formula & space group & case & theory & remark & result \\
\hline
AsNbO$_{4}$ & P-1 & two-dimensional crystal, 2 layers & rVV10 & - & effective mass of electrons 3.11 mₑ \\
(11-20)-oriented CuInSn surface & R-3m & 8.9 Å film & MS0 & doubtful: it includes the strain energy of another functional's geometry & specific surface energy 0.67 J m⁻² \\
Ga$_{7}$P$_{6}$As & R3m & Ge$_{\mathrm{Ga}}$ (site 6 of 7), 1 in 21 & vdW-DF-C09 & doubtful & net spin magnetic moment per cell 0.245 μB; maximum local spin moment 0.041 μB \\
ZrNbSe$_{4}$ & - & Sb$_{\mathrm{Zr}}$ in a sheet, 1 in 6 & DFT (r2SCAN) & - & work function Φ 5.37 eV \\
W$_{2}$TiMoTe$_{8}$ & P3m1 & Bi$_{\mathrm{Te}}$ (site 8 of 8), 1 in 24 & r²SCAN+rVV10 & - & lattice constant a 3.597 Å; length of lattice vector c 27.95 Å; average distance from the impurity site to the 3 nearest atoms 2.857 Å; relative change in mean atomic volume -0.398 % \\
Y$_{4}$AsSe$_{3}$ & Pm-3m & Gd$_{\mathrm{Y}}$ (next to 2 As and 4 Se), 1 in 16 & DFT (PBEsol) & - & lattice constant a 5.707 Å; average distance from the impurity site to the 6 nearest atoms 2.865 Å; relative change in mean atomic volume 0.237 % \\
(100)-oriented Hf$_{2}$TaNbGe$_{2}$ surface & Immm & 7.6 Å film & v2-sregTM & - & density of states N(E) averaged over approximately E$_{F}$ ± 0.2 eV 1.089 states/eV per atom \\
CdSnGeO4 & Pmc21 & Bi substituting for Ge, 1 in 4 & GAM & doubtful: it includes the strain energy of another functional's geometry & substitution energy 0.24 eV \\
Ni12Zn3Ge & Im-3m & - & DFT (PBEsol) & - & average volume per atom 10.9 Å^3/atom \\
(100)-oriented MoFePtNi surface & I-4m2 & 5.4 Å film & DFT (r2SCAN) & - & density of states N(E) averaged over approximately E$_{F}$ ± 0.2 eV 0.849 states/eV per atom; spin polarisation near the Fermi level -22.68 %; maximum local spin moment 3.284 μB \\
Mg$_{2}$CuGaS$_{4}$ & I-42m & As$_{\mathrm{S}}$, 1 in 16 & DFT (PBEsol) & doubtful & net spin magnetic moment per cell 0.333 μB; maximum local spin moment 0.085 μB \\
(100)-oriented Ca$_{2}$Ni$_{2}$Zn surface & Immm & 6.1 Å film & hybrid DFT (HSE06) & doubtful: it includes the strain energy of another functional's geometry & specific surface energy 0.94 J m⁻² \\
BaSrY2O5 & Cm & - & DFT (PBEsol) & doubtful & hole effective mass m$_{h}$* harmonically averaged over directions 1.379 mₑ \\
Nb$_{9}$Bi$_{2}$S$_{16}$ & Cm & middle pair & HSE06+D3(BJ) & doubtful: it includes the strain energy of another functional's geometry & pair binding energy (negative = bound) 0.467 eV \\
ordered EuSe$_{1.5}$S$_{0.5}$ & Imm2 & - & DFT (PBEsol) & - & mean nearest-neighbor distance d$_{NN}$(S) 2.239 Å \\
Sc5CSe4 & I4/m & Cl substituting for Se, 1 in 12 & DFT (PBEsol) & - & density of states N(E) averaged over approximately E$_{F}$ ± 0.4 eV 0.480 states/eV per atom \\
PtAgCu2 & R-3m & (11-20) surface, 4.1 Å film & DFT (PBEsol) & - & density of states N(E) averaged over approximately E$_{F}$ ± 0.2 eV 0.762 states/eV per atom \\
Rb$_{2}$CaZn$_{2}$Se$_{4}$ & C2/m & - & r²SCAN+D4 & doubtful & hole effective mass m$_{h}$* harmonically averaged over directions 0.827 mₑ \\
ScTa2VRu4 & P4/mmm & - & DFT (r2SCAN) & - & density of states N(E) averaged over approximately E$_{F}$ ± 0.4 eV 0.462 states/eV per atom; spin polarisation near the Fermi level 46.38 %; maximum local spin moment 1.633 μB; ΔE$_{mix}$ vs. P4/mmm ScV$_{3}$Ru$_{4}$ and P4/mmm ScTa$_{3}$Ru$_{4}$ -38.49 meV/atom \\
LaRh$_{2}$GaGe & I4mm & neutral Va$_{\mathrm{La}}$, 25-atom cell & DFT (r2SCAN) & - & average nearest-neighbor outward relaxation at the defect site 0.000 Å; maximum displacement of a host atom from its unrelaxed position 0.061 Å \\
Rh5Sn3 & Cmmm & Sb substituting for Sn (8-fold site), 1 in 12 & DFT (PBEsol) & - & substitution energy 0.13 eV \\
Y$_{2}$CSe & P6$_{3}$/mmc & Si$_{\mathrm{C}}$, 1 in 8 & DFT (PBEsol) & - & substitution energy 0.51 eV \\
(110)-oriented La$_{5}$PSe$_{4}$ surface & I4/mmm & 9.0 Å film & PET-MAD-S 1.6 (machine-learned potential) & - & specific surface energy 0.59 J m⁻² \\
Ti$_{4}$Ni$_{4}$Ge$_{3}$Si & Pm & Au$_{\mathrm{Ni}}$ (site 1 of 4), 1 in 8 & DFT (r2SCAN) & - & density of states N(E) averaged over approximately E$_{F}$ ± 0.4 eV 0.543 states/eV per atom \\